According to r2SCAN + SOC, holes in BeO (P42/mnm) has a 600 K Seebeck coefficient when doped to 1e+18 carriers per cubic centimeter of 742 μV/K, a 600 K Seebeck coefficient when doped to 1e+19 carriers per cubic centimeter of 544 μV/K, a 600 K Seebeck coefficient when doped to 1e+20 carriers per cubic centimeter of 348 μV/K and a 600 K Seebeck coefficient when doped to 1e+21 carriers per cubic centimeter of 166 μV/K.
At the HSE06 + SOC level, electron carriers in BaTeO₃ (P2₁/m) shows a 600 K Seebeck coefficient when doped to 1e+18 carriers per cubic centimeter of -708 μV/K, a 600 K Seebeck coefficient when doped to 1e+19 carriers per cubic centimeter of -510 μV/K, a 600 K Seebeck coefficient when doped to 1e+20 carriers per cubic centimeter of -311 μV/K and a 600 K Seebeck coefficient when doped to 1e+21 carriers per cubic centimeter of -113 μV/K.
According to r2SCAN + SOC, electrons in ZrTiO4 (P2/c) has a 600 K Seebeck coefficient when doped to 1e+18 carriers per cubic centimeter of -781 μV/K, a 600 K Seebeck coefficient when doped to 1e+19 carriers per cubic centimeter of -583 μV/K, a 600 K Seebeck coefficient when doped to 1e+20 carriers per cubic centimeter of -385 μV/K and a 600 K Seebeck coefficient when doped to 1e+21 carriers per cubic centimeter of -197 μV/K.
According to r2SCAN + SOC, holes in NH4Ga(NH3)F4 (C2/m) has a 600 K Seebeck coefficient when doped to 1e+18 carriers per cubic centimeter of 787 μV/K, a 600 K Seebeck coefficient when doped to 1e+19 carriers per cubic centimeter of 588 μV/K, a 600 K Seebeck coefficient when doped to 1e+20 carriers per cubic centimeter of 389 μV/K and a 600 K Seebeck coefficient when doped to 1e+21 carriers per cubic centimeter of 186 μV/K.
According to r2SCAN + SOC, electron carriers in Ag₃O (P-31m) (remark: The undoped crystal's own electrons and holes change the coefficient by 10 μV/K or more up to 10²⁰ per cm³ at 300 K, up to 10²¹ at 600 K and up to 10²¹ at 900 K, and the second set's often at heavier doping and lower temperature too. Those values hang on the overlap, and on giving electrons and holes the same relaxation time. r2SCAN can close a real gap. HSE06 gives these bands no gap) has a 600 K Seebeck coefficient when doped to 1e+18 carriers per cubic centimeter of -13 μV/K, a 600 K Seebeck coefficient when doped to 1e+19 carriers per cubic centimeter of -13 μV/K, a 600 K Seebeck coefficient when doped to 1e+20 carriers per cubic centimeter of -15 μV/K and a 600 K Seebeck coefficient when doped to 1e+21 carriers per cubic centimeter of -28 μV/K.
At the HSE06 + SOC level, p-type transport in Ta₂Co₂AlSb (I-42d) shows a 600 K Seebeck coefficient when doped to 1e+18 carriers per cubic centimeter of 671 μV/K, a 600 K Seebeck coefficient when doped to 1e+19 carriers per cubic centimeter of 474 μV/K, a 600 K Seebeck coefficient when doped to 1e+20 carriers per cubic centimeter of 284 μV/K and a 600 K Seebeck coefficient when doped to 1e+21 carriers per cubic centimeter of 139 μV/K.
At the r2SCAN + SOC level, electron carriers in ZnAl₂Se₃S (P1) shows a 600 K Seebeck coefficient when doped to 1e+18 carriers per cubic centimeter of -419 μV/K, a 600 K Seebeck coefficient when doped to 1e+19 carriers per cubic centimeter of -230 μV/K and a 600 K Seebeck coefficient when doped to 1e+20 carriers per cubic centimeter of -109 μV/K.
According to r2SCAN + SOC, p-type transport in YInS₃ (P2₁/m) has a 600 K Seebeck coefficient when doped to 1e+18 carriers per cubic centimeter of 694 μV/K, a 600 K Seebeck coefficient when doped to 1e+19 carriers per cubic centimeter of 496 μV/K, a 600 K Seebeck coefficient when doped to 1e+20 carriers per cubic centimeter of 301 μV/K and a 600 K Seebeck coefficient when doped to 1e+21 carriers per cubic centimeter of 128 μV/K.
At the r2SCAN + SOC level, electron carriers in Sn₃O₄ (P2₁/c) shows a 600 K Seebeck coefficient when doped to 1e+18 carriers per cubic centimeter of -582 μV/K, a 600 K Seebeck coefficient when doped to 1e+19 carriers per cubic centimeter of -385 μV/K, a 600 K Seebeck coefficient when doped to 1e+20 carriers per cubic centimeter of -194 μV/K and a 600 K Seebeck coefficient when doped to 1e+21 carriers per cubic centimeter of -53 μV/K.
At the r2SCAN + SOC level, electron carriers in InGa₃N₄ (Cm) shows a 600 K Seebeck coefficient when doped to 1e+18 carriers per cubic centimeter of -337 μV/K, a 600 K Seebeck coefficient when doped to 1e+19 carriers per cubic centimeter of -157 μV/K and a 600 K Seebeck coefficient when doped to 1e+20 carriers per cubic centimeter of -49 μV/K.
At the r2SCAN + SOC level, p-type transport in KHgF₃ (Pm-3m) (remark: The undoped crystal's own electrons and holes change the coefficient by 10 μV/K or more up to 10¹⁸ per cm³ at 900 K, and the second set's often at heavier doping and lower temperature too. Those values hang on the gap, and on giving electrons and holes the same relaxation time. r2SCAN usually makes a gap too narrow. HSE06 gives these bands a gap of 2.16 eV) shows a 600 K Seebeck coefficient when doped to 1e+18 carriers per cubic centimeter of 737 μV/K, a 600 K Seebeck coefficient when doped to 1e+19 carriers per cubic centimeter of 539 μV/K, a 600 K Seebeck coefficient when doped to 1e+20 carriers per cubic centimeter of 341 μV/K and a 600 K Seebeck coefficient when doped to 1e+21 carriers per cubic centimeter of 143 μV/K.
According to HSE06 + SOC, electrons in CsHSi2O5 (Pnma) has a 600 K Seebeck coefficient when doped to 1e+18 carriers per cubic centimeter of -493 μV/K, a 600 K Seebeck coefficient when doped to 1e+19 carriers per cubic centimeter of -298 μV/K and a 600 K Seebeck coefficient when doped to 1e+20 carriers per cubic centimeter of -126 μV/K.
At the HSE06 + SOC level, p-type transport in AgIn(SeO₄)₂ (C2/m) (remark: The holes are so heavy that they may hop rather than move in bands, which the calculation assumes) shows a 600 K Seebeck coefficient when doped to 1e+18 carriers per cubic centimeter of 788 μV/K, a 600 K Seebeck coefficient when doped to 1e+19 carriers per cubic centimeter of 589 μV/K, a 600 K Seebeck coefficient when doped to 1e+20 carriers per cubic centimeter of 390 μV/K and a 600 K Seebeck coefficient when doped to 1e+21 carriers per cubic centimeter of 188 μV/K.
At the r2SCAN + SOC level, electrons in PbPdF4 (I4/mcm) (remark: The undoped crystal's own electrons and holes change the coefficient by 10 μV/K or more up to 10¹⁸ per cm³ at 900 K, and the second set's often at heavier doping and lower temperature too. Those values hang on the gap, and on giving electrons and holes the same relaxation time. r2SCAN usually makes a gap too narrow. HSE06 gives these bands a gap of 2.87 eV) shows a 600 K Seebeck coefficient when doped to 1e+18 carriers per cubic centimeter of -618 μV/K, a 600 K Seebeck coefficient when doped to 1e+19 carriers per cubic centimeter of -421 μV/K, a 600 K Seebeck coefficient when doped to 1e+20 carriers per cubic centimeter of -233 μV/K and a 600 K Seebeck coefficient when doped to 1e+21 carriers per cubic centimeter of -101 μV/K.
At the r2SCAN + SOC level, holes in alpha-quartz-type GaAsO4 (P3121) (remark: The holes are so heavy that they may hop rather than move in bands, which the calculation assumes) shows a 600 K Seebeck coefficient when doped to 1e+18 carriers per cubic centimeter of 872 μV/K, a 600 K Seebeck coefficient when doped to 1e+19 carriers per cubic centimeter of 674 μV/K, a 600 K Seebeck coefficient when doped to 1e+20 carriers per cubic centimeter of 475 μV/K and a 600 K Seebeck coefficient when doped to 1e+21 carriers per cubic centimeter of 275 μV/K.
At the HSE06 + SOC level, p-type transport in Na₆(SO₄)₂ClF (Fm-3m) (remark: The holes are so heavy that they may hop rather than move in bands, which the calculation assumes) shows a 600 K Seebeck coefficient when doped to 1e+18 carriers per cubic centimeter of 930 μV/K, a 600 K Seebeck coefficient when doped to 1e+19 carriers per cubic centimeter of 732 μV/K, a 600 K Seebeck coefficient when doped to 1e+20 carriers per cubic centimeter of 533 μV/K and a 600 K Seebeck coefficient when doped to 1e+21 carriers per cubic centimeter of 332 μV/K.
According to r2SCAN + SOC, electron carriers in AgZnPS₄ (I-4) has a 600 K Seebeck coefficient when doped to 1e+18 carriers per cubic centimeter of -780 μV/K, a 600 K Seebeck coefficient when doped to 1e+19 carriers per cubic centimeter of -582 μV/K, a 600 K Seebeck coefficient when doped to 1e+20 carriers per cubic centimeter of -384 μV/K and a 600 K Seebeck coefficient when doped to 1e+21 carriers per cubic centimeter of -187 μV/K.
At the HSE06 + SOC level, p-type transport in defect chalcopyrite HgGa₂Se₄ shows a 600 K Seebeck coefficient when doped to 1e+18 carriers per cubic centimeter of 595 μV/K, a 600 K Seebeck coefficient when doped to 1e+19 carriers per cubic centimeter of 402 μV/K, a 600 K Seebeck coefficient when doped to 1e+20 carriers per cubic centimeter of 235 μV/K and a 600 K Seebeck coefficient when doped to 1e+21 carriers per cubic centimeter of 111 μV/K.
At the HSE06 + SOC level, p-type transport in half-Heusler LiGaSi shows a 600 K Seebeck coefficient when doped to 1e+18 carriers per cubic centimeter of 495 μV/K, a 600 K Seebeck coefficient when doped to 1e+19 carriers per cubic centimeter of 365 μV/K, a 600 K Seebeck coefficient when doped to 1e+20 carriers per cubic centimeter of 179 μV/K and a 600 K Seebeck coefficient when doped to 1e+21 carriers per cubic centimeter of 49 μV/K.
According to r2SCAN + SOC, p-type transport in Y₂O₂(O₂) (C2/m) has a 600 K Seebeck coefficient when doped to 1e+18 carriers per cubic centimeter of 806 μV/K, a 600 K Seebeck coefficient when doped to 1e+19 carriers per cubic centimeter of 608 μV/K, a 600 K Seebeck coefficient when doped to 1e+20 carriers per cubic centimeter of 410 μV/K and a 600 K Seebeck coefficient when doped to 1e+21 carriers per cubic centimeter of 219 μV/K.
At the HSE06 + SOC level, holes in Mg3BN3 (P4/mmm) shows a 600 K Seebeck coefficient when doped to 1e+18 carriers per cubic centimeter of 768 μV/K, a 600 K Seebeck coefficient when doped to 1e+19 carriers per cubic centimeter of 570 μV/K, a 600 K Seebeck coefficient when doped to 1e+20 carriers per cubic centimeter of 372 μV/K and a 600 K Seebeck coefficient when doped to 1e+21 carriers per cubic centimeter of 178 μV/K.
According to HSE06 + SOC, electron carriers in Ba₂SrMoO₆ (C2/m) has a 600 K Seebeck coefficient when doped to 1e+18 carriers per cubic centimeter of -671 μV/K, a 600 K Seebeck coefficient when doped to 1e+19 carriers per cubic centimeter of -473 μV/K, a 600 K Seebeck coefficient when doped to 1e+20 carriers per cubic centimeter of -281 μV/K and a 600 K Seebeck coefficient when doped to 1e+21 carriers per cubic centimeter of -116 μV/K.
According to HSE06 + SOC, p-type transport in Sr₆YGa(BO₃)₆ (R-3) (remark: The holes are so heavy that they may hop rather than move in bands, which the calculation assumes) has a 600 K Seebeck coefficient when doped to 1e+18 carriers per cubic centimeter of 854 μV/K, a 600 K Seebeck coefficient when doped to 1e+19 carriers per cubic centimeter of 656 μV/K, a 600 K Seebeck coefficient when doped to 1e+20 carriers per cubic centimeter of 457 μV/K and a 600 K Seebeck coefficient when doped to 1e+21 carriers per cubic centimeter of 258 μV/K.
At the r2SCAN + SOC level, electron carriers in MgCdSn₂As₄ (I-4) (remark: The undoped crystal's own electrons and holes change the coefficient by 10 μV/K or more up to 10¹⁸ per cm³ at 900 K, and the second set's often at heavier doping and lower temperature too. Those values hang on the gap, and on giving electrons and holes the same relaxation time. r2SCAN usually makes a gap too narrow. HSE06 gives these bands a gap of 0.80 eV) shows a 600 K Seebeck coefficient when doped to 1e+18 carriers per cubic centimeter of -227 μV/K and a 600 K Seebeck coefficient when doped to 1e+19 carriers per cubic centimeter of -90 μV/K.